Simulation summary

According to r2SCAN, the yttrium ruthenium silicide Y<sub>2</sub>Ru<sub>3</sub>Si<sub>5</sub> [Ibam, no. 72] has an unscreened Drude ħω_p of 1.68 eV, a minimum unscreened plasma energy over polarizations of 1.11 eV, a first (lowest) plasmon energy of 18.78 eV, a solar-weighted absorptance of an optically thick sample of 52 %, a visible transmittance T<sub>vis</sub> at a film thickness of 10 nm of 28 % and a spectral width of the indefinite-permittivity range of 0.00 eV.
At the r2SCAN level, NbNi<sub>3</sub>Zn<sub>2</sub> intermetallic [P4/mmm, no. 123] shows an unscreened Drude ħω_p of 5.08 eV, a minimum unscreened plasma energy over polarizations of 4.73 eV, a first (lowest) plasmon energy of 14.12 eV, a Q<sub>LSP</sub> (−ε′/ε″) at 633 nm of 0.44, a solar-weighted absorptance of an optically thick sample of 37 % and a visible transmittance T<sub>vis</sub> at a film thickness of 10 nm of 26 %.
According to r2SCAN, Zr<sub>6</sub>CoZn<sub>2</sub> intermetallic [P-62m, no. 189] has an unscreened Drude ħω_p of 2.87 eV, a minimum unscreened plasma energy over polarizations of 1.97 eV, a first (lowest) plasmon energy of 16.14 eV, a Q<sub>LSP</sub> (−ε′/ε″) at 633 nm of 0.05, a solar-weighted absorptance of an optically thick sample of 39 % and a visible transmittance T<sub>vis</sub> at a film thickness of 10 nm of 21 %.
According to r2SCAN, Sr2CuS3 [Immm] has an unscreened Drude ħω_p of 2.44 eV, a minimum unscreened plasma energy over polarizations of 0.32 eV, a first (lowest) plasmon energy of 1.73 eV, an onset of interband transitions of 0.99 eV, a photon-energy span of the clear window above the plasmon of 0.61 eV and a solar-weighted absorptance of an optically thick sample of 73 %.
According to r2SCAN, Ba<sub>2</sub>CmReO<sub>6</sub> [Fm-3m, no. 225] has an unscreened Drude ħω_p of 1.88 eV, a first (lowest) plasmon energy of 0.85 eV, a photon-energy span of the clear window above the plasmon of 0.90 eV, a solar-weighted absorptance of an optically thick sample of 81 %, a visible transmittance T<sub>vis</sub> at a film thickness of 10 nm of 83 % and an absorptive part ε<sub>2</sub> of the interband dielectric function averaged from 800 to 2500 nm of 0.06.
According to r2SCAN, the barium yttrium boride Ba<sub>3</sub>YB<sub>24</sub> [P4/mmm, no. 123] has an unscreened Drude ħω_p of 2.71 eV, a minimum unscreened plasma energy over polarizations of 1.54 eV, a first (lowest) plasmon energy of 1.11 eV, a photon-energy span of the clear window above the plasmon of 0.99 eV, a solar-weighted absorptance of an optically thick sample of 69 % and a visible transmittance T<sub>vis</sub> at a film thickness of 10 nm of 69 %.
At the r2SCAN level, SrIn<sub>2</sub> intermetallic [P6<sub>3</sub>/mmc, no. 194] shows an unscreened Drude ħω_p of 1.64 eV, a minimum unscreened plasma energy over polarizations of 1.16 eV, a first (lowest) plasmon energy of 10.92 eV, a Q<sub>LSP</sub> (−ε′/ε″) at 633 nm of 0.27, a solar-weighted absorptance of an optically thick sample of 40 % and a visible transmittance T<sub>vis</sub> at a film thickness of 10 nm of 14 %.
According to r2SCAN, La<sub>2</sub>NiIr<sub>2</sub> intermetallic [Immm, no. 71] has an unscreened Drude ħω_p of 3.12 eV, a minimum unscreened plasma energy over polarizations of 2.45 eV, a first (lowest) plasmon energy of 10.55 eV, a solar-weighted absorptance of an optically thick sample of 43 %, a visible transmittance T<sub>vis</sub> at a film thickness of 10 nm of 20 % and a spectral width of the indefinite-permittivity range of 0.00 eV.
At the r2SCAN level, the titanium vanadium silicide TiV<sub>2</sub>Si<sub>6</sub> [C222, no. 21] shows an unscreened Drude ħω_p of 3.39 eV, a minimum unscreened plasma energy over polarizations of 3.16 eV, a first (lowest) plasmon energy of 20.41 eV, a solar-weighted absorptance of an optically thick sample of 50 %, a visible transmittance T<sub>vis</sub> at a film thickness of 10 nm of 21 % and a spectral width of the indefinite-permittivity range of 0.00 eV.
According to r2SCAN+rVV10, the strontium lanthanum bismuth nitride Sr<sub>2</sub>La<sub>4</sub>Bi<sub>3</sub>N<sub>2</sub> [I4/mmm, no. 139] has an unscreened Drude ħω_p of 1.78 eV, a minimum unscreened plasma energy over polarizations of 0.45 eV, a first (lowest) plasmon energy of 0.70 eV, a photon-energy span of the clear window above the plasmon of 0.38 eV, a solar-weighted absorptance of an optically thick sample of 66 % and a visible transmittance T<sub>vis</sub> at a film thickness of 10 nm of 46 %.
According to r2SCAN, Co<sub>3</sub>RuIr<sub>4</sub> intermetallic [P4/mmm, no. 123] has an unscreened Drude ħω_p of 6.12 eV, a minimum unscreened plasma energy over polarizations of 4.37 eV, a Q<sub>LSP</sub> (−ε′/ε″) at 633 nm of 0.61, a solar-weighted absorptance of an optically thick sample of 23 %, a visible transmittance T<sub>vis</sub> at a film thickness of 10 nm of 9 % and a spectral width of the indefinite-permittivity range of 0.00 eV.
According to r2SCAN, the yttrium vanadium boride Y<sub>2</sub>VB<sub>6</sub> [P6/mmm, no. 191] has an unscreened Drude ħω_p of 3.22 eV, a minimum unscreened plasma energy over polarizations of 2.99 eV, a first (lowest) plasmon energy of 19.25 eV, a solar-weighted absorptance of an optically thick sample of 54 %, a visible transmittance T<sub>vis</sub> at a film thickness of 10 nm of 31 % and a spectral width of the indefinite-permittivity range of 0.00 eV.